Simulation summary

| Formula | Symmetry | System | Functional | Result |
|---|---|---|---|---|
| bismuth oxyselenide (Bi2O2Se) | I4/mmm | substitutional iron impurity at the bismuth site, 1 in 10 | r2SCAN+rVV10 | net spin magnetization integrated over the cell 5 Bohr magnetons; largest local magnetic moment (spin contribution) 3.849 Bohr magnetons |
| CoPt4Ni4 | I4/mmm | - | PBEsol | formation energy -0.03 eV/atom |